{"formula": "La3Cd", "sg": "Pm-3m", "xc": "DFT-LDA", "V/N [Å³ per atom]": 30.5}
{"formula": "LaAuZnP2", "sg": "P3m1", "xc": "AM05", "V/N [Å³ per atom]": 20.2}
{"formula": "GePdNi2Si2", "sg": "P4mm", "xc": "SCAN", "V/N [Å³ per atom]": 13.2}
{"formula": "In4PN2Sb", "sg": "P-4m2", "xc": "MS-B86bl", "V/N [Å³ per atom]": 22.4}
{"formula": "lithium zinc arsenide", "sg": "#186", "xc": "PET-OMAD-S (machine-learned potential)", "V/N [Å³ per atom]": 16.3}
{"formula": "Hf5W", "sg": "#123", "xc": "GAM", "V/N [Å³ per atom]": 21.5}
{"formula": "LaYCu2O2Te2", "sg": "#99", "xc": "DFT (PBEsol)", "V/N [Å³ per atom]": 18.8}
{"formula": "Ga3PAs2", "sg": "#119", "xc": "HSE06 hybrid DFT", "V/N [Å³ per atom]": 22.1}